Simulation summary

rev-vdW-DF2//r2SCAN+rVV10 run on Ge(111) with a full layer of H, one on each top Ge atom, etch step (*Ge)3GeI + HI(g) → (*Ge)2GeI2 + *GeH (HI breaking the Ge-Ge back bond), 1.25 nm^2 surface supercell (remark: not checked against measurements) finished: ΔE_ads before reaction (negative if bound) = -0.22 eV, reaction energy from the separated reactants to the product, at the best site found = 0.64 eV
harmonic transition-state theory on optB88-vdW//rev-vdW-DF2 run on CH3CH(CH3)OH(ads) → CH3CH(CH3)O(ads) + H(ads) on Rh(111) with 1.3 nm⁻² of preadsorbed hexafluoroacetylacetonate, 1.57 nm² cell, hfac: hexafluoroacetylacetonate (remark: the same calculation in rev-vdW-DF2 missed its lab check on clean surfaces' barriers; the barrier may be too high, as the path starts above the reactants' lowest state; any barrier to entering the layer is left out; may be too fast, as any rise to the separated fragments isn't counted) finished: base-10 logarithm of the reaction probability per incident gas molecule at 300 °C, if not blocked by the layer = -0.3
TASK on r2SCAN+rVV10 geometries run on 2H-MoS2 (P63/mmc) substitutionally doped with arsenic to 5.8×10²⁰ cm⁻³ (1.56% of the sulfur sites), periodically doped bulk layered solid, neutral dopants, cell held at the pristine r2SCAN+rVV10 size and shape, no spin-orbit interaction (remark: the same calculation in HSE06 missed its lab check) finished: hole optical effective mass = 0.846 m₀, unscreened plasma energy ħω_p = 0.969 eV
LAK on r2SCAN geometries run on amorphous In-Ga-Zn oxide (In:Ga:Zn = 1:3:6), In atom (bonded to 5 O at 2.06 to 2.23 Å), defect-free, quenched sample 5 (remark: such values missed their lab check, which had only other elements; a learned potential made the glass) finished: nuclear quadrupole interaction constant C_Q(¹¹⁵In) = -150 MHz
ωB97X-D3(BJ) run on GaH2F + BH3 → GaH3 + BH2F (gas-phase ligand exchange) finished: distance between the newly bonded Ga and H atoms in the first product = 1.57 Å, BO_Mayer(Ga–H) of the new bond in product 1 = 0.96, Hirshfeld partial charge on the Ga atom of the first product = 0.40 e, r_B–F (new bond in product 2) = 1.32 Å, MBO of the newly formed B–F bond in product 2 = 1.21, Hirshfeld atomic charge of B in the second reaction product = 0.26 e
harmonic transition-state theory on RPBE//rev-vdW-DF2 run on breakup of surface-bound HCOOH into adsorbed HCO and OH fragments on the (321) face of molybdenum already carrying 3.0 (CH3)3CN per square nanometer, cell cross-section 1.67 nm^2 (remark: the layer has a lower arrangement that the search missed; counts from the reactant's rearranged layer; the top may be too high, as its layer is in a higher form than the reactant's; the search may have missed a lower arrangement of the layer) finished: log10 of the site-normalized backward rate constant in s⁻¹ at unit coverages, 300 °C = -9.1
ωB97M-V//ωB97X-D3(BJ) run on WO2Cl2 + SiH2I2 → WO2ClI + SiH2ClI (gas-phase ligand exchange) finished: Eckart tunnelling factor κ at 100 °C for the highest TS = 1, Eckart tunnelling factor κ at 200 °C for the highest TS = 1, Eckart tunnelling factor κ at 300 °C for the highest TS = 1, Eckart tunnelling factor κ at 400 °C for the highest TS = 1
HSE06 ΔSCF on r2SCAN+rVV10 geometries run on clean monoclinic HfO2(001) slab, Cl atom (bonded to Zr, and to Hf of the surface; one of 2 alike) of intact adsorbed ZrCl4, θ = 0.95 nm⁻² (remark: not checked against measurements; the surface is metastable, as it has a lower form; partly dissociated, with a bond stretched by over 18%; a bond of the surface opens) finished: Cl 2p3/2 BE shift (reference: Cl attached to Zr in ZrCl4 vapor) = -1.86 eV
HSE run on zircon-type HfSiO4, P_{Si}-Vac_{O} associate, charge 0, spin 1/2, about Cs symmetry, nucleus: Hf with 7 O at 2.11 to 2.28 Å, 3.58 Å from the atom with the most spin (remark: hardly checked against measurements for such a metal; this charge is never the stable one; the orbital term is left out, and may be large; the isotropic part lacks core polarization) finished: ¹⁷⁷Hf principal hyperfine coupling constant (smallest in magnitude) = 63.5 MHz, ¹⁷⁷Hf principal hyperfine coupling constant (middle by magnitude) = 74.8 MHz, largest-magnitude principal value of the ¹⁷⁷Hf hyperfine tensor = 91.1 MHz
r2SCAN+rVV10//rev-vdW-DF2 run on IrCp(CO)2 adsorbed on Ir(211) precovered with 7.7 NH per nm², cell cross-section 1.82 nm^2 (remark: the same calculation in rev-vdW-DF2 missed its lab check on clean surfaces; an adsorbate's ring lies on the surface, and has nearly left its metal; a pose with a barely broken bond is lower; an adsorbed state may be short-lived; it may split as it lands) finished: change in adsorption energy relative to the clean surface (positive = weaker binding) = 2.10 eV
PBE0-D3(BJ)/SMD//B3LYP-D4 run on Sn silicate Si-O scission by F⁻(aq) (cluster model SiF3-OSn(OH)3), explicit solvation by 3 further H2O, 1 mol dm⁻³ etchant, by an associative mechanism (remark: this method missed its lab check; includes the metal's uptake of water; the metal may hold too few waters; forms with a further bridge, which can be much lower, were left out) finished: ΔG(separated reactants → adduct IM3) at 25 °C = -54.5 kJ/mol, ΔG for forming the fourth intermediate, an adduct, from the isolated reactants at 25 °C = -52.5 kJ/mol, free energy of TS5 (Si-O bond breaking) at 25 °C with respect to the separated reactants = -24.0 kJ/mol, Gibbs free energy change from the separated reactants to the product complex at 25 °C = -39.7 kJ/mol
r2SCAN+rVV10 run on amorphous Nb2O5, reaction Nb-O + NH3 → Nb-NH2 + H-O of one molecule with one Nb-O bond, at one 2.05 Å bond picked as typical, with the attacked Nb bonded to 7 O, and the leaving O to 2 Nb at an angle of 110° to the bond, before the molecule comes (remark: a learned potential made the glass) finished: Bader charge on Nb at the site of attack = 2.85 e, leaving O Bader charge = -1.05 e